r²SCAN run on Si at the Σ11 (113) symmetric tilt grain boundary about [11̄0] in bcc Mo, most compressed Mo substitutional site, solute coverage 1/0.99 nm⁻² (remark: this method missed its lab check) finished: ΔE_seg (bulk Mo substitutional reference, negative = exothermic segregation) = -1.39 eV